First-principles data

According to CCSD(T)//ωB97X-D3(BJ), the vapor-phase conversion of HfH(CH₃O)₃ and SiH₄ into HfH₂(CH₃O)₂ and SiH₃OCH₃ by exchange of ligands (remark: not checked against measurements; the saddle lies below the separated products; its basis overbinds saddles with such heavy atoms, so the barrier is probably too low) has an activation enthalpy ΔH‡ at 298 K for the singlet pathway from isolated reactants of 43.8 kJ/mol.
According to r²SCAN-D4//ωB97X-D3(BJ), the gas-phase abstraction Mo((CH3)3CN)2Cl2 + SiH3 → Mo((CH3)3CN)2Cl + SiH3Cl (remark: the same calculation in ωB97M-V missed its lab check on activation energies; the saddle lies below the separated products) has a ΔH‡(298 K) relative to separated reactants on the doublet surface of -29.5 kJ/mol.
At the PW6B95-D3(BJ)//ωB97X-D3(BJ) (ωB97X-V for some structures) level, the gas-phase reaction MoOF4 + Si(OCH3)(OSiH3)3 → Mo(OSi(OSiH3)3)(CH3O)F4 (second reactant: a molecular model of a methoxy group; surface modeled: silica) (remark: not checked against measurements) shows an activation enthalpy ΔH‡ at 298 K for the singlet pathway from isolated reactants of 43.1 kJ/mol.
At the CCSD(T)//ωB97X-D3(BJ) level, the vapor-phase conversion of SnHCl₃ and BH₃ into SnH₂Cl₂ and BH₂Cl by exchange of ligands (remark: not checked against measurements; its basis overbinds saddles with such heavy atoms, so the barrier is probably too low) shows an activation enthalpy ΔH‡ at 298 K for the singlet pathway from isolated reactants of 2.6 kJ/mol.
At the ωB97M-V//ωB97X-D3(BJ) level, the gas-phase silylation NiCp(NO) + SiH4 → Ni(SiH3)(NO) + CpH (remark: not checked against measurements; the saddle lies below the separated products; spin-contaminated) shows an activation enthalpy ΔH‡ at 298 K for the singlet pathway from isolated reactants of 158.5 kJ/mol.
According to ωB97M-V//ωB97X-D3(BJ), the gas-phase protolysis Ti(N(CH3)2)3Cp + CH3OH → Ti(N(CH3)2)2(CH3O)Cp + HN(CH3)2 (remark: this method missed its lab check on activation energies) has an activation enthalpy ΔH‡ at 298 K for the singlet pathway from isolated reactants of 14.7 kJ/mol.
At the PBE0-D3(BJ)//ωB97X-D3(BJ) level, the protonolysis reaction NbCl₄I(g) + HI(g) → NbCl₃I₂(g) + HCl(g) (remark: the same calculation in ωB97M-V missed its lab check on activation energies) shows an activation enthalpy ΔH‡ at 298 K for the singlet pathway from isolated reactants of 13.0 kJ/mol.
According to r²SCAN-D4//ωB97X-D3(BJ), the gas-phase ligand exchange RhF6 + BCl3 → RhClF5 + BCl2F (remark: not checked against measurements) has a ΔH‡(298 K) from separated reactants on the quartet surface of 13.6 kJ/mol.
At the PBE0-D3(BJ)//ωB97X-D3(BJ) level, the gas-phase oxidative addition Ir(hfac)(CO)₂ + CH₃OH → IrH(CH₃O)(hfac)(CO)₂ (hfac: hexafluoroacetylacetonate) (remark: the same calculation in ωB97M-V missed its lab check on activation energies) shows an activation enthalpy ΔH‡ at 298 K for the singlet pathway from isolated reactants of 152.0 kJ/mol.
At the ωB97M-V//ωB97X-D3(BJ) level, the protonolysis reaction Hf(CH₃O)₄(g) + HI(g) → Hf(CH₃O)₃I(g) + CH₃OH(g) (remark: this method missed its lab check on activation energies) shows an activation enthalpy ΔH‡ at 298 K for the singlet pathway from isolated reactants of -12.1 kJ/mol.
At the PBE0-D3(BJ)//ωB97X-D3(BJ) level, the bimolecular gas-phase exchange reaction Mo(CH₂CHCH₂)₄ + SiH₃N(CH₃)₂ → Mo(CH₂CHCH₂)₃(N(CH₃)₂) + SiH₃CH₂CHCH₂ (remark: not checked against measurements; part of the path wasn't followed, so the barrier may be higher) shows an activation enthalpy ΔH‡ at 298 K for the singlet pathway from isolated reactants of 201.6 kJ/mol.
According to ωB97M-V//ωB97X-D3(BJ), the gas-phase oxidative addition Ir(CH2CHCH2)(CO)3 + CH3CH2I → Ir(CH2CHCH2)(C2H5)I(CO)3 (remark: this method missed its lab check on activation energies; backside and radical paths weren't searched) has an activation enthalpy ΔH‡ at 298 K for the singlet pathway from isolated reactants of 173.3 kJ/mol.
At the PW6B95-D3(BJ)//ωB97X-D3(BJ) level, the protonolysis reaction TaBr₄F(g) + HF(g) → TaBr₃F₂(g) + HBr(g) (remark: the same calculation in ωB97M-V missed its lab check on activation energies) shows an activation enthalpy ΔH‡ at 298 K for the singlet pathway from isolated reactants of -1.7 kJ/mol.
According to PBE0-D3(BJ)//ωB97X-D3(BJ), the gas-phase protolysis Ru(CH2CHCH2)2(cod) + N2H4 → Ru(CH2CHCH2)(NH2NH)(cod) + CH3CHCH2 (cod: 1,5-cyclooctadiene) (remark: the same calculation in ωB97M-V missed its lab check on activation energies; a far lower saddle may exist) has an activation enthalpy ΔH‡ at 298 K for the singlet pathway from isolated reactants of 80.8 kJ/mol.
According to PBE0-D3(BJ)//ωB97X-D3(BJ), the vapor-phase conversion of RuHF₄ and SiH₄ into RuH₂F₃ and SiH₃F by exchange of ligands (remark: not checked against measurements) has a ΔH‡(298 K) from separated reactants on the quartet surface of 38.9 kJ/mol.
At the r²SCAN-D4//ωB97X-D3(BJ) level, the gas-phase reaction Ru(cymene)(tmm) + CH₃ → Ru(cyclo[C(CH(CH₂)(CH₃))CHCHC(CH₃)CHCH])(tmm) + CH₄ (cymene: p-cymene, tmm: trimethylenemethane) (remark: the same calculation in ωB97M-V missed its lab check on activation energies) shows a ΔH‡(298 K) relative to separated reactants on the doublet surface of 38.0 kJ/mol.